Task: estimate the r2SCAN result for trigonal RbInW2O8 (P-3m1).
Answer: in-plane (ab) electron effective mass 5.0 mₑ and effective mass of electrons along the crystallographic c axis 9.2 mₑ

Q: What does r²SCAN+rVV10 give for Cs2OsBrCl5 (I4mm)?
A: The in-plane (ab) electron effective mass is 3.7 mₑ and the effective mass of electrons along the crystallographic c axis is 9.8 mₑ.

Q: What does r²SCAN+U give for triclinic MnP4O11 (P-1)?
A: The electron effective mass at 15° from [1−10] is 0.54 mₑ, the electron effective mass at 14° from [110] is 0.55 mₑ and the electron effective mass along a direction 13° from the reciprocal axis c* is 0.56 mₑ.

Task: estimate the r²SCAN+rVV10 result for monoclinic Tl3TmBi2Te6 (C2/m).
Answer: electron effective mass at 11° from [10−1] 0.12 mₑ, me* along b 0.56 mₑ and electron effective mass at 16° from [101] 0.68 mₑ

Task: estimate the r²SCAN+rVV10 result for triclinic C14H7NaO8 (P-1).
Answer: electron effective mass at 25° from [1−11] 2.7 mₑ, effective mass mn* for electrons 15° away from the c axis 6.4 mₑ and me* at 15° from the (010) plane normal 6.5 mₑ

Task: estimate the r²SCAN+rVV10 result for orthorhombic germanium difluoride (Pnma).
Answer: me* along b 0.73 mₑ, effective mass of electrons along the crystallographic c axis 0.89 mₑ and electron effective mass me* along the a direction 1.7 mₑ

Task: estimate the r2SCAN result for SrZnOS (Cmc21).
Answer: electron effective mass me* along the a direction 0.24 mₑ, me* along b 0.30 mₑ and effective mass of electrons along the crystallographic c axis 0.40 mₑ

Q: What does r2SCAN give for rhombohedral PrOF?
A: The in-plane (ab) electron effective mass is 0.81 mₑ.

Task: estimate the r²SCAN+rVV10 result for trigonal CaMg2BiP (P3m1).
Answer: in-plane (ab) electron effective mass 0.29 mₑ and effective mass of electrons along the crystallographic c axis 2.8 mₑ

Q: What does r2SCAN give for orthorhombic yttrium metaborate (Pca21)?
A: The effective mass of electrons along the crystallographic c axis is 2.2 mₑ, the me* along b is 8.0 mₑ and the electron effective mass me* along the a direction is 16 mₑ.

Task: estimate the r²SCAN+rVV10 result for monoclinic GeSeF (C2/m).
Answer: me* along b 0.40 mₑ, effective mass of electrons along the crystallographic c axis 0.92 mₑ and conduction-band effective mass along the bc-plane normal 40 mₑ

Q: What does r²SCAN+rVV10 give for FeCH3PO3·H2O (P21)?
A: The electron effective mass me* along the a direction is 16 mₑ.